At the DFT-HSE06 level, Ce-doped o-ZrO$_{2}$ (Pca2₁) at 12.5% cation substitution with clustered dopants (relaxed lattice, Zr$_{28}$Ce$_{4}$O$_{64}$ simulation cell) (remark: not checked against measurements) shows a VRH bulk modulus of 203 GPa and a shear modulus (Voigt–Reuss–Hill average) of 99 GPa.
According to DFT-PBEsol, polar orthorhombic (Pca21) ZrO2 with Nb on 12.5% of the cation sites and N on 6.25% of the anion sites (stress-free, one quasi-random Zr28Nb4O60N4 cell) (remark: not checked against measurements) has a VRH bulk modulus of 209 GPa and a shear modulus (Voigt–Reuss–Hill average) of 104 GPa.
At the DFT-PBEsol level, polar o-ZrO$_{2}$ (Pca21) with 12.5% La on the cation sublattice, 3.12% compensating vacancies on the O sublattice and sequential dopant filling of neighboring cation planes normal to the a axis (relaxed lattice, Zr$_{28}$La$_{4}$O$_{62}$ simulation cell) (remark: not checked against measurements; a more distorted form of the stress-free polar phase is lower) shows a VRH bulk modulus of 165 GPa and a shear modulus (Voigt–Reuss–Hill average) of 70 GPa.
According to DFT-PBEsol, polar Pca2₁ ZrO$_{2}$ containing Be on 3.12% of cation sites together with compensating O-site vacancies on 1.56% of O sites (fully relaxed Zr$_{31}$BeO$_{63}$ supercell, one special quasi-random structure) (remark: not checked against measurements; uncertain, as one strain is very soft) has a VRH bulk modulus of 186 GPa and a shear modulus (Voigt–Reuss–Hill average) of 84 GPa.
According to r2SCAN+rVV10, tetragonal (P42/nmc) Hf0.5Zr0.5O2 with Y on 3.12% of the cation sites, Gd on 3.12% of the cation sites and compensating vacancies on 1.56% of the O sites (stress-free, one quasi-random Hf15Zr15YGdO63 cell) (remark: not checked against measurements) has a VRH bulk modulus of 199 GPa and a shear modulus (Voigt–Reuss–Hill average) of 71 GPa.
At the DFT-HSE06 level, polar orthorhombic (Pca2_1) Hf$_{0.5}$Zr$_{0.5}$O$_{2}$, La on 12.5% of cation sites, Ce on 6.25% of cation sites, compensating O vacancies on 3.12% of O sites (fully relaxed Hf$_{13}$Zr$_{13}$La$_{4}$Ce$_{2}$O$_{62}$ supercell, one special quasi-random structure) (remark: not checked against measurements; the polar phase is strongly distorted) shows a VRH bulk modulus of 192 GPa and a shear modulus (Voigt–Reuss–Hill average) of 87 GPa.
At the r2SCAN+rVV10 level, Mn-doped m-ZrO$_{2}$ (P21/c), 6.25 cat% Mn, with 3.12% compensating O vacancies (fully relaxed Zr$_{30}$Mn$_{2}$O$_{62}$ supercell, one special quasi-random structure) (remark: not checked against measurements) shows a VRH bulk modulus of 178 GPa and a shear modulus (Voigt–Reuss–Hill average) of 86 GPa.
According to r2SCAN+rVV10, tetragonal Hf$_{0.5}$Zr$_{0.5}$O$_{2}$ (P42/nmc) with cation sites 3.12% occupied by Ca and O sites 1.56% vacant for compensation and 3.12% vacant uncompensated (fully relaxed Zr$_{16}$Hf$_{15}$CaO$_{61}$ supercell, one special quasi-random structure) (remark: not checked against measurements) has a VRH bulk modulus of 194 GPa and a shear modulus (Voigt–Reuss–Hill average) of 56 GPa.
According to r2SCAN+rVV10, polar o-phase (Pca21) Hf$_{0.5}$Zr$_{0.5}$O$_{2}$ containing uncompensated O vacancies at a site concentration of 6.25% (fully relaxed Hf$_{16}$Zr$_{16}$O$_{60}$ supercell, one special quasi-random structure) (remark: not checked against measurements) has a VRH bulk modulus of 200 GPa and a shear modulus (Voigt–Reuss–Hill average) of 108 GPa.
According to r2SCAN+rVV10, ZrO$_{2}$ with the monoclinic P21/c structure and 12.5% cationic substitution by C (fully relaxed Zr$_{28}$C$_{4}$O$_{64}$ supercell, one special quasi-random structure) (remark: not checked against measurements) has a VRH bulk modulus of 164 GPa and a shear modulus (Voigt–Reuss–Hill average) of 73 GPa.
At the DFT-PBEsol level, polar Pca2₁ ZrO$_{2}$ containing Fe on 6.25% of cation sites together with compensating O-site vacancies on 1.56% of O sites (fully relaxed Zr$_{30}$Fe$_{2}$O$_{63}$ supercell, one special quasi-random structure) (remark: not checked against measurements) shows a VRH bulk modulus of 200 GPa and a shear modulus (Voigt–Reuss–Hill average) of 91 GPa.
According to DFT-PBEsol, polar orthorhombic (Pca21) Hf0.5Zr0.5O2 with Gd on 3.12% of the cation sites, Sc on 3.12% of the cation sites and compensating vacancies on 1.56% of the O sites (stress-free, one quasi-random Hf15Zr15GdScO63 cell) (remark: not checked against measurements) has a VRH bulk modulus of 209 GPa and a shear modulus (Voigt–Reuss–Hill average) of 100 GPa.
At the DFT-PBEsol level, polar orthorhombic (Pca21) ZrO2 with Ba on 3.12% of the cation sites and Ta on 6.25% of the cation sites (stress-free, one quasi-random Zr29Ta2BaO64 cell) (remark: not checked against measurements) shows a VRH bulk modulus of 193 GPa and a shear modulus (Voigt–Reuss–Hill average) of 97 GPa.
According to r2SCAN+rVV10, vacancy-compensated HfO$_{2}$:Sr (space group P42/nmc, 6.25 at.% Sr on a cation basis, 3.12% of O sites empty, dopants successively filling neighboring cation planes ⊥ b of the polar phase) (relaxed lattice, Hf$_{30}$Sr$_{2}$O$_{62}$ simulation cell) (remark: not checked against measurements; the tetragonal cell is distorted, and is tetragonal only on average) has a VRH bulk modulus of 222 GPa and a shear modulus (Voigt–Reuss–Hill average) of 81 GPa.
At the r2SCAN+rVV10 level, Ba-doped m-ZrO$_{2}$ (P21/c), 6.25 cat% Ba, with 3.12% compensating O vacancies (fully relaxed Zr$_{30}$Ba$_{2}$O$_{62}$ supercell, one special quasi-random structure) (remark: not checked against measurements) shows a VRH bulk modulus of 149 GPa and a shear modulus (Voigt–Reuss–Hill average) of 86 GPa.
According to r2SCAN+rVV10, the ferroelectric orthorhombic phase of ZrO$_{2}$ with 6.25% Ge on cation sites, the dopants filling neighbouring cation layers perpendicular to [010] one after another (relaxed lattice, Zr$_{30}$Ge$_{2}$O$_{64}$ simulation cell) (remark: not checked against measurements) has a VRH bulk modulus of 200 GPa and a shear modulus (Voigt–Reuss–Hill average) of 90 GPa.